DFT results

Calculations on YPd2Ag (space group No. 123) with DFT-r2SCAN (remark: metallic, and in good metals electrons carry most of the heat) yield a Pugh ratio (K/G) of 4.01, a compressional wave velocity of 4.07 km s⁻¹, a S-wave velocity V_S of 1.76 km s⁻¹, an average sound speed v_avg of 1.99 km s⁻¹, a T_Debye of 227 K and a κ_min of 0.62 W/(m·K).
Calculations on BaNb2As2 (space group No. 139) with DFT-r2SCAN (remark: metallic, and in good metals electrons carry most of the heat) yield a Pugh ratio (K/G) of 2.07, a compressional wave velocity of 4.45 km s⁻¹, a S-wave velocity V_S of 2.41 km s⁻¹, an average sound speed v_avg of 2.69 km s⁻¹, a T_Debye of 279 K and a κ_min of 0.63 W/(m·K).